{"compound": "Pt2Al3 intermetallic", "space_group": "P-3m1", "system": "off-center Cl on the Pt site", "method": "LAK + defect scattering theory", "remark": "not checked against measurements", "residual resistivity in the dilute limit (averaged over directions) [μΩ cm per at.%]": 35.4}